GGA-PBEsol predicts that In₂AlGaAs₂P₂ (Pmm2) ((2+2) SL) has a density of 4.656 g/cm³, a mean distance to the nearest neighbour of 2.450 Å, a lattice constant a of 4.062 Å, a lattice constant b of 4.089 Å, a lattice constant c of 23.11 Å and a mean distance from Al to its 4 nearest neighbours of 2.428 Å.

GGA-PBE gives TaNbMo₂As₄ (tantalum niobium molybdenum arsenide) (Pm) ((1+1) SL) a density of 9.209 g/cm³, a mean distance to the nearest neighbour of 2.555 Å, a lattice constant a of 6.118 Å, a lattice constant b of 3.455 Å, a lattice constant c of 6.529 Å and a β of the conventional cell of 90.67 °.

GGA-PBE predicts that CsKNa2Au4 (Pmmm) (3 + 3 superlattice) has a density of 7.226 g/cm³, a mean distance to the nearest neighbour of 3.174 Å, a lattice constant a of 3.842 Å, a lattice constant b of 7.790 Å, a lattice constant c of 23.17 Å and a mean distance from Cs to its 14 nearest neighbours of 3.787 Å.

r²SCAN gives Cs₂Cd₂Br₃Cl₃ (R3̄m) ((1+1) SL) a density of 4.401 g/cm³, a mean distance to the nearest neighbour of 2.915 Å, a lattice constant a of 7.646 Å, a lattice constant c of 18.71 Å, a mean distance from Cl to its 2 nearest neighbours of 2.641 Å and a mean distance from Br to its 2 nearest neighbours of 2.766 Å.

GGA-PBEsol gives MgCdO₂ (magnesium cadmium oxide) (P4/mmm) a density of 6.043 g/cm³, a mean distance to the nearest neighbour of 2.262 Å, a lattice constant a of 3.201 Å, a lattice constant c of 4.525 Å and a mean distance from Mg to its 6 nearest neighbours of 2.263 Å.

GGA-PBEsol predicts that ZrSnGeSiO₈ (Pm) ((2+2) SL) has a density of 5.774 g/cm³, a mean distance to the nearest neighbour of 1.906 Å, a lattice constant a of 9.058 Å, a lattice constant b of 3.024 Å, a lattice constant c of 9.211 Å and a β of the conventional cell of 90.48 °.

rev-vdW-DF2 predicts that Sn₂SeS (Pmc2₁) ((1+1) SL) has a density of 5.538 g/cm³, a mean distance to the nearest neighbour of 2.693 Å, a lattice constant a of 4.110 Å, a lattice constant b of 4.416 Å, a lattice constant c of 11.52 Å and a mean distance from S to its 3 nearest neighbours of 2.684 Å.

r²SCAN gives NaLiTaNbO₆ (R3) ((2+2) SL) a density of 5.871 g/cm³, a mean distance to the nearest neighbour of 1.967 Å, a lattice constant a of 5.328 Å, a lattice constant c of 27.60 Å, a mean distance from Li to its 6 nearest neighbours of 2.227 Å and a mean distance from Na to its 6 nearest neighbours of 2.369 Å.

GGA-PBEsol predicts that MgZnO₂ (magnesium zinc oxide) (P4̄m2) ((2+2) SL) has a density of 4.255 g/cm³, a mean distance to the nearest neighbour of 1.973 Å, a lattice constant a of 3.240 Å, a lattice constant c of 9.047 Å, a mean distance from Zn to its 4 nearest neighbours of 1.975 Å and a mean distance from Mg to its 4 nearest neighbours of 1.976 Å.

GGA-PBE gives HfZrTi₂Ge₄ (hafnium zirconium titanium germanide) (Pmm2) ((1+1) SL) a density of 7.670 g/cm³, a mean distance to the nearest neighbour of 2.665 Å, a lattice constant a of 3.853 Å, a lattice constant b of 7.542 Å, a lattice constant c of 4.887 Å and a mean distance from Hf to its 12 nearest neighbours of 3.008 Å.

GGA-PBEsol predicts that Cd₄Zn₂Se₃S₃ (Pm) ((1+1) SL) has a density of 5.159 g/cm³, a mean distance to the nearest neighbour of 2.465 Å, a lattice constant a of 7.088 Å, a lattice constant b of 4.096 Å, a lattice constant c of 10.13 Å and a β of the conventional cell of 90.01 °.

GGA-PBEsol predicts that Cd₄MgZnN₄ (cadmium magnesium zinc nitride) (P4/mmm) ((1+1) SL) has a density of 6.715 g/cm³, a mean distance to the nearest neighbour of 2.094 Å, a lattice constant a of 3.379 Å, a lattice constant c of 12.89 Å, a mean distance from Zn to its 2 nearest neighbours of 1.834 Å and a mean distance from Mg to its 2 nearest neighbours of 1.959 Å.

GGA-PBE gives ZrTiN₂ (zirconium titanium nitride) (P3̄m1) ((2+2) SL) a density of 6.362 g/cm³, a mean distance to the nearest neighbour of 2.209 Å, a lattice constant a of 3.075 Å, a lattice constant c of 10.65 Å, a mean distance from Zr to its 6 nearest neighbours of 2.260 Å and a mean distance from Ti to its 6 nearest neighbours of 2.179 Å.

GGA-PBEsol gives SnPbSi4Ge6 (Pmm2) (2 + 2 superlattice) a density of 5.077 g/cm³, a mean distance to the nearest neighbour of 2.441 Å, a lattice constant a of 4.059 Å, a lattice constant b of 12.23 Å, a lattice constant c of 11.52 Å and a mean distance from Sn to its 4 nearest neighbours of 2.626 Å.

GGA-PBE predicts that Ni4GaGeAl2 (P4/mmm) (1 + 1 superlattice) has a density of 7.275 g/cm³, a mean distance to the nearest neighbour of 2.511 Å, a lattice constant a of 4.080 Å, a lattice constant c of 5.911 Å, a mean distance from Ga to its 8 nearest neighbours of 2.535 Å and a mean distance from Ge to its 8 nearest neighbours of 2.503 Å.

r²SCAN predicts that Na₂O (sodium oxide) (Pn3̄m) has a density of 1.660 g/cm³, a mean distance to the nearest neighbour of 2.159 Å, a lattice constant a of 4.987 Å and a mean distance from Na to its 2 nearest neighbours of 2.159 Å. When Na2O (fluorite, Fm-3m) is measured, the density is 2.39 g/cm³ (X-ray).

GGA-PBEsol gives Pb₄C₂SiGe (Pm) ((2+2) SL) a density of 8.182 g/cm³, a mean distance to the nearest neighbour of 2.400 Å, a lattice constant a of 8.309 Å, a lattice constant b of 4.038 Å, a lattice constant c of 11.55 Å and a β of the conventional cell of 92.71 °.

LDA gives MoWSi₂C₄ (P3m1) ((2+2) SL) a density of 7.068 g/cm³, a mean distance to the nearest neighbour of 1.914 Å, a lattice constant a of 3.069 Å, a lattice constant c of 22.11 Å, a mean distance from Mo to its 4 nearest neighbours of 2.022 Å and a mean distance from W to its 4 nearest neighbours of 2.027 Å.

GGA-PBE gives Li₂TaNbO₆ (lithium tantalum niobium oxide) (R3) ((1+1) SL) a density of 5.873 g/cm³, a mean distance to the nearest neighbour of 1.940 Å, a lattice constant a of 5.189 Å, a lattice constant c of 13.96 Å, a mean distance from Nb to its 3 nearest neighbours of 1.901 Å and a mean distance from Ta to its 3 nearest neighbours of 1.912 Å.

GGA-PBE gives GdGeSn (I4̄m2) a density of 7.430 g/cm³, a mean distance to the nearest neighbour of 2.832 Å, a lattice constant a of 4.127 Å, a lattice constant c of 18.30 Å and a mean distance from Gd to its 12 nearest neighbours of 3.422 Å.

r²SCAN gives NaLiBi₂Te₄ (sodium lithium bismuth telluride) (Pmma) ((2+2) SL) (remark: doubtful: differences from other cells or methods may come from unequal k-meshes, smearings or other settings) a density of 6.318 g/cm³, a mean distance to the nearest neighbour of 3.110 Å, a lattice constant a of 6.273 Å, a lattice constant b of 6.269 Å, a lattice constant c of 12.81 Å and a mean distance from Na to its 6 nearest neighbours of 3.194 Å.

GGA-PBE gives intermetallic YScIn (P3m1) ((4+4) SL) a density of 5.341 g/cm³, a mean distance to the nearest neighbour of 3.065 Å, a lattice constant a of 5.222 Å, a lattice constant c of 13.10 Å, a mean distance from Sc to its 11 nearest neighbours of 3.303 Å and a mean distance from Y to its 11 nearest neighbours of 3.381 Å.

rev-vdW-DF2 predicts that CaPbSn₂F₄I₄ (P4mm) ((1+1) SL) has a density of 5.798 g/cm³, a mean distance to the nearest neighbour of 2.759 Å, a lattice constant a of 4.119 Å, a lattice constant c of 18.03 Å, a mean distance from Pb to its 4 nearest neighbours of 2.540 Å and a mean distance from Ca to its 4 nearest neighbours of 2.387 Å.

GGA-PBE predicts that LaScLu2O6 (P3m1) (2 + 2 superlattice) has a density of 7.866 g/cm³, a mean distance to the nearest neighbour of 2.252 Å, a lattice constant a of 3.635 Å, a lattice constant c of 23.24 Å, a mean distance from La to its 7 nearest neighbours of 2.469 Å and a mean distance from Sc to its 7 nearest neighbours of 2.293 Å.

GGA-PBE gives Cs2Sn2IBrCl4 (P4/mmm) (2 + 2 superlattice) a density of 3.614 g/cm³, a mean distance to the nearest neighbour of 3.082 Å, a lattice constant a of 5.630 Å, a lattice constant c of 24.69 Å, a mean distance from Br to its 2 nearest neighbours of 2.920 Å and a mean distance from I to its 2 nearest neighbours of 3.253 Å.

GGA-PBE gives SiGeO4 (Cmmm) (1 + 1 superlattice) a density of 5.136 g/cm³, a mean distance to the nearest neighbour of 1.824 Å, a lattice constant a of 6.131 Å, a lattice constant b of 6.206 Å, a lattice constant c of 2.799 Å and a mean distance from Ge to its 6 nearest neighbours of 1.900 Å.

GGA-PBEsol gives LiScSeS (P3m1) ((4+4) SL) a density of 3.069 g/cm³, a mean distance to the nearest neighbour of 2.513 Å, a lattice constant a of 4.458 Å, a lattice constant c of 20.49 Å, a mean distance from S to its 5 nearest neighbours of 2.537 Å and a mean distance from Se to its 5 nearest neighbours of 2.601 Å.

GGA-PBEsol predicts that Cu has a density of 9.306 g/cm³, a mean distance to the nearest neighbour of 2.522 Å, a lattice constant a of 3.566 Å and a mean distance from Cu to its 12 nearest neighbours of 2.522 Å. As measured, it has a density of 8.92 g/cm³ (cubic, 293 K) and a = 3.61 Å (cubic).

GGA-PBEsol predicts that NaAgCl₂ (sodium silver chloride) (Pmmm) ((3+3) SL) has a density of 3.985 g/cm³, a mean distance to the nearest neighbour of 2.735 Å, a lattice constant a of 3.942 Å, a lattice constant b of 5.524 Å, a lattice constant c of 11.58 Å and a mean distance from Na to its 6 nearest neighbours of 2.784 Å.

GGA-PBEsol predicts that MgZnSi₂N₄ (P3m1) ((2+2) SL) has a density of 3.932 g/cm³, a mean distance to the nearest neighbour of 1.782 Å, a lattice constant a of 3.065 Å, a lattice constant c of 20.96 Å, a mean distance from Zn to its 4 nearest neighbours of 1.978 Å and a mean distance from Mg to its 4 nearest neighbours of 1.999 Å.

GGA-PBEsol predicts that MoWRe6 (P-6m2) (2 + 2 superlattice) has a density of 19.54 g/cm³, a mean distance to the nearest neighbour of 2.725 Å, a lattice constant a of 2.753 Å, a lattice constant c of 36.17 Å, a mean distance from Mo to its 12 nearest neighbours of 2.776 Å and a mean distance from W to its 12 nearest neighbours of 2.788 Å.

PBE+D3(BJ) gives WSeS (P6̄m2) ((4+4) SL) a density of 8.771 g/cm³, a mean distance to the nearest neighbour of 2.462 Å, a lattice constant a of 3.215 Å, a lattice constant c of 24.95 Å, a mean distance from S to its 3 nearest neighbours of 2.416 Å and a mean distance from Se to its 3 nearest neighbours of 2.526 Å.